r2SCAN run on TiPtAu(100) (P4/nmm), slab thickness = 10.1 Å finished: mean density of states in a window of roughly ±0.2 eV centred on E_F = 0.702 states/eV per atom
mBEEF run on Au2In3(0001) (P6_3/mmc), slab thickness = 6.6 Å finished: mean density of states in a window of roughly ±0.2 eV centred on E_F = 0.324 states/eV per atom
GAM run on V2CrS6 (C2/m) finished: mean density of states in a window of roughly ±0.2 eV centred on E_F = 0.516 states/eV per atom, spin polarisation near the Fermi level = 87.87 %, largest on-site spin moment = 2.809 μB
PBEsol run on MgAu2ZnAl(11-20) (P3m1), slab thickness = 6.7 Å (remark: doubtful) finished: mean density of states in a window of roughly ±0.2 eV centred on E_F = 0.284 states/eV per atom
vdW-DF2 run on Ca4PdIn (C2/c), (001) surface, 11.2 Å film finished: mean density of states in a window of roughly ±0.2 eV centred on E_F = 0.646 states/eV per atom
HISS run on Ta2MoN3 (P-6m2) finished: mean density of states in a window of roughly ±0.2 eV centred on E_F = 0.289 states/eV per atom
HSE12s run on MgRh2Zn2, (100) slab, thickness: approx. 14 Å, indexing: ordered cell, substitution: In for outermost Zn finished: mean density of states in a window of roughly ±0.2 eV centred on E_F = 0.282 states/eV per atom
HSE03+SOC run on Rb2TaF2Br4(110) (C2/m), slab thickness = 11.9 Å finished: mean density of states in a window of roughly ±0.2 eV centred on E_F = 0.526 states/eV per atom
HSE12s run on ZrTiB4 (P6/mmm) finished: mean density of states in a window of roughly ±0.2 eV centred on E_F = 0.110 states/eV per atom
HSE06 run on TaNb3C2 (Pmn21), (100) surface, 6.1 Å film finished: mean density of states in a window of roughly ±0.2 eV centred on E_F = 0.516 states/eV per atom
HSE06 run on V2MoO6(001) (P4_2/mnm), slab thickness = 8.2 Å finished: mean density of states in a window of roughly ±0.2 eV centred on E_F = 0.361 states/eV per atom
SOGGA run on Y4RuNi3(110) (P4/mmm), slab thickness = 11.8 Å finished: mean density of states in a window of roughly ±0.2 eV centred on E_F = 0.739 states/eV per atom